{"formula": "NiAs-type magnesium telluride", "sg": "#194", "case": "magnesium-site rhenium, 1 in 18", "xc": "SCAN+rVV10", "total spin magnetic moment of the cell [Bohr magnetons]": 0.999, "maximum local spin moment [Bohr magnetons]": 0.852}
{"formula": "In4Ga2TeSe5", "sg": "#156", "case": "gallium-site germanium (next to 1 In and 3 Se), 1 in 6", "xc": "revPBE0", "total spin magnetic moment of the cell [Bohr magnetons]": 1, "maximum local spin moment [Bohr magnetons]": 0.157}
{"formula": "Zn7S4Se3", "sg": "R3m", "case": "P substituting for S (site 1 of 4), 25% P", "xc": "mBEEF", "remark": "doubtful", "total spin magnetic moment of the cell [Bohr magnetons]": 0.076, "maximum local spin moment [Bohr magnetons]": 0.033}
{"formula": "vanadium diselenide", "case": "selenium-site iodine in a sheet, 1 in 24", "xc": "r2SCAN", "total spin magnetic moment of the cell [Bohr magnetons]": 13, "maximum local spin moment [Bohr magnetons]": 1.359}
{"formula": "nickel germanate", "sg": "#227", "case": "nickel-site hafnium, 1 in 8", "xc": "r²SCAN+rVV10", "remark": "doubtful: the moment doesn't fit the electron count, so bands are partly filled on this k-mesh", "total spin magnetic moment of the cell [Bohr magnetons]": 12.29, "maximum local spin moment [Bohr magnetons]": 1.641}
{"formula": "Li2CaHfF8", "sg": "#82", "case": "neutral fluorine vacancy (next to 1 Li), 24-atom cell", "xc": "MS1", "total spin magnetic moment of the cell [Bohr magnetons]": 1}
{"formula": "RbYTl2Cl6", "sg": "#146", "case": "neutral yttrium self-interstitial, 30-atom cell", "xc": "r2SCAN", "total spin magnetic moment of the cell [Bohr magnetons]": 0.997, "maximum local spin moment [Bohr magnetons]": 0.264}
{"formula": "monocalcium aluminate", "sg": "#11", "case": "aluminum-site niobium (site 2 of 2), 1 in 8", "xc": "PBEsol+SOC", "total spin magnetic moment of the cell [Bohr magnetons]": 1.996, "largest orbital moment magnitude on any atom [Bohr magnetons]": 0.090}
{"formula": "NaMnBi", "sg": "P4/nmm", "case": "As substituting for Bi, 1 in 8", "xc": "PBEsol", "total spin magnetic moment of the cell [Bohr magnetons]": 0.000, "maximum local spin moment [Bohr magnetons]": 3.820}
{"formula": "half-Heusler TiPtGe", "case": "titanium-site ruthenium, 1 in 8", "xc": "HSE12", "total spin magnetic moment of the cell [Bohr magnetons]": 4, "maximum local spin moment [Bohr magnetons]": 2.686}
{"formula": "AgNi2AsO6", "sg": "#146", "case": "silver-site zinc, 1 in 4", "xc": "AM05", "total spin magnetic moment of the cell [Bohr magnetons]": 6.998, "maximum local spin moment [Bohr magnetons]": 1.352}
{"formula": "lithium niobate-type magnesium titanate", "case": "titanium-site manganese, 12.5% Mn", "xc": "TASK", "total spin magnetic moment of the cell [Bohr magnetons]": 3, "maximum local spin moment [Bohr magnetons]": 3.051}
{"formula": "barium orthotitanate", "sg": "#14", "case": "oxygen-site hydrogen (site 1 of 4), 1 in 16", "xc": "mBEEF", "total spin magnetic moment of the cell [Bohr magnetons]": 1, "maximum local spin moment [Bohr magnetons]": 0.552}
{"formula": "Fe5Rh", "sg": "#164", "case": "neutral rhodium vacancy, 36-atom cell", "xc": "r2SCAN", "remark": "doubtful", "total spin magnetic moment of the cell [Bohr magnetons]": 86.29}
{"formula": "CrRuFeGe", "sg": "#160", "case": "neutral germanium vacancy, 32-atom cell", "xc": "PBEsol", "remark": "doubtful", "total spin magnetic moment of the cell [Bohr magnetons]": 0.171, "maximum local spin moment [Bohr magnetons]": 2.004}
{"formula": "PdSnF6", "sg": "#148", "case": "tin-site vanadium, 1 in 4", "xc": "HSE06", "remark": "doubtful: the cells may be in different spin or electronic states, so their differences needn't come from the stated change", "total spin magnetic moment of the cell [Bohr magnetons]": 3}
{"formula": "Sb4Te3", "sg": "#12", "case": "antimony-site manganese (site 4 of 4), 1 in 24", "xc": "LDA", "remark": "doubtful: the moment doesn't fit the electron count, so bands are partly filled on this k-mesh", "total spin magnetic moment of the cell [Bohr magnetons]": 4.229, "maximum local spin moment [Bohr magnetons]": 4.256}
{"formula": "Y6NiSb2", "sg": "#189", "case": "neutral yttrium self-interstitial, 27-atom cell", "xc": "r2SCAN", "remark": "doubtful", "total spin magnetic moment of the cell [Bohr magnetons]": 7.78}
{"formula": "La2SnO5", "sg": "#55", "case": "oxygen-site phosphorus (next to 4 La), 1 in 20", "xc": "r2SCAN", "total spin magnetic moment of the cell [Bohr magnetons]": 1, "maximum local spin moment [Bohr magnetons]": 0.520}
{"formula": "GaAl2P2Sb", "sg": "#119", "case": "aluminum-site zinc, 1 in 10", "xc": "r2SCAN", "remark": "doubtful", "total spin magnetic moment of the cell [Bohr magnetons]": 0.481, "maximum local spin moment [Bohr magnetons]": 0.069}
{"formula": "InAl2BP4", "sg": "#6", "case": "phosphorus-site tin (site 4 of 4), 1 in 16", "xc": "LDA", "remark": "doubtful", "total spin magnetic moment of the cell [Bohr magnetons]": 0.421, "maximum local spin moment [Bohr magnetons]": 0.078}
{"formula": "cubic boron phosphide", "case": "boron-site copper, 3.7% Cu", "xc": "PBEsol", "remark": "doubtful", "total spin magnetic moment of the cell [Bohr magnetons]": 0.220, "maximum local spin moment [Bohr magnetons]": 0.034}
{"formula": "Cd5S3Se2", "sg": "#8", "case": "sulfur-site phosphorus (site 1 of 2), 1 in 9", "xc": "HSE06", "remark": "doubtful", "total spin magnetic moment of the cell [Bohr magnetons]": 0.255, "maximum local spin moment [Bohr magnetons]": 0.086}
{"formula": "WMoSTe3", "sg": "P3m1", "case": "P substituting for S (next to 3 Mo), 1 in 6", "xc": "r2SCAN", "remark": "doubtful", "total spin magnetic moment of the cell [Bohr magnetons]": 0.440, "maximum local spin moment [Bohr magnetons]": 0.099}
{"formula": "CaTi2O4-type magnesium aluminate", "case": "magnesium-site phosphorus, 1 in 10", "xc": "r²SCAN+D3(BJ)-ATM", "total spin magnetic moment of the cell [Bohr magnetons]": 1, "maximum local spin moment [Bohr magnetons]": 0.268}
{"formula": "CaMg5Se6", "sg": "#12", "case": "neutral magnesium vacancy (site 3 of 3), 36-atom cell", "xc": "r²SCAN+D4", "remark": "doubtful: the moment doesn't fit the electron count, so bands are partly filled on this k-mesh", "total spin magnetic moment of the cell [Bohr magnetons]": 0.778, "maximum local spin moment [Bohr magnetons]": 0.099}
{"formula": "In2Ga4P5As", "sg": "#156", "case": "gallium-site lead (site 2 of 4), 25% Pb", "xc": "r2SCAN", "remark": "doubtful: the moment doesn't fit the electron count, so bands are partly filled on this k-mesh", "total spin magnetic moment of the cell [Bohr magnetons]": 0.714, "maximum local spin moment [Bohr magnetons]": 0.173}
{"formula": "Hf3TiS4Se4", "case": "hafnium-site niobium (site 2 of 3) in a sheet, 1 in 9", "xc": "r²SCAN+D3(BJ)", "remark": "doubtful", "total spin magnetic moment of the cell [Bohr magnetons]": 0.500, "maximum local spin moment [Bohr magnetons]": 0.277}
{"formula": "Zn3S2Te", "sg": "#9", "case": "sulfur-site arsenic (site 1 of 2), 1 in 12", "xc": "r²SCANh", "remark": "doubtful", "total spin magnetic moment of the cell [Bohr magnetons]": 0.500, "maximum local spin moment [Bohr magnetons]": 0.150}
{"formula": "Hf3ZrS5Te3", "sg": "Pm", "case": "neutral Hf vacancy (4-fold site), 24-atom cell", "xc": "r²SCAN+rVV10", "total spin magnetic moment of the cell [Bohr magnetons]": 0.000, "maximum local spin moment [Bohr magnetons]": 0.000}
{"formula": "ZnN6", "sg": "C2", "case": "Cl substituting for Zn, 12.5% Cl", "xc": "r²SCAN+D3(BJ)-ATM", "total spin magnetic moment of the cell [Bohr magnetons]": 1, "maximum local spin moment [Bohr magnetons]": 0.145}
{"formula": "potassium chromite", "sg": "#194", "case": "neutral oxygen vacancy, 32-atom cell", "xc": "PBEsol+U", "remark": "not the ground state", "total spin magnetic moment of the cell [Bohr magnetons]": 24, "maximum local spin moment [Bohr magnetons]": 2.965}